First-principles data

compound & symmetry & method & Debye characteristic temperature from elastic data [K] \\
\hline
CeIr & P6_3/mmc & PBEsol & 194.0 \\
Ag2GeSSe2 & Cmc2_1 & PBEsol & 190.5 \\
CdZn7S6Se2 & P3m1 & PBEsol & 307.7 \\
WMo2Cr & P4/mmm & PBEsol & 433.9 \\
Na2RaSiS4 & I-42m & PBEsol & 236.7 \\
Ti3InB4 & Pmmm & PBEsol & 743.3 \\
AgZrSe2 & P-3m1 & HSE06 & 225.5 \\
Cu2Al2STe3 & C2 & PBEsol & 266.8 \\